compound & symmetry & system & functional & W (frontier d band) [eV] & largest transfer integral within the frontier d-band manifold [eV] & number of dimensions spanned by the strong hopping paths & variation in orbital energy among the frontier d orbitals [eV] \\
\hline
V$_{2}$O$_{4}$·H$_{2}$O & Fmm2, no. 42 & bands: r2scan & r2SCAN meta-GGA & 1.60 & 0.164 & 2 & 0.00 \\
CrVO$_{5}$ & P4/n, no. 85 & bands: r2scan & r2SCAN meta-GGA & 1.00 & 0.112 & 2 & 0.00 \\